Calculated properties

compound  space group  functional  electronic density of states at the Fermi level N(EF) [per eV per atom]
Rh2CrAl  Fm-3m  r2SCAN  1.03
Ca3Ga4  Immm  r2SCAN  0.53
Fe3Ni3Ga2  Pmmm  r2SCAN  0.44
RuPt  Pmmn  r2SCAN  0.86
ZnGa3Al4  Imm2  r2SCAN  0.33
FeNi6Pd  P-6m2  r2SCAN  1.26
Nb6RuIn  Pm-3  r2SCAN  0.72
YSc6Mg  P-6m2  r2SCAN  0.88
Mg2RuIn  Immm  r2SCAN  0.25
La3CoSn2  Pnma  r2SCAN  0.51
Co3Ni12Rh  P4/mmm  r2SCAN  1.03
Y2HfIr4Si3  P-4m2  r2SCAN  0.36
MgCo6Ga6  Immm  r2SCAN  0.43
Hf11Ga10  I4/mmm  r2SCAN  0.46
Y4NbN5  I4  r2SCAN  0.27
CaCuAl2  Cmcm  r2SCAN  0.36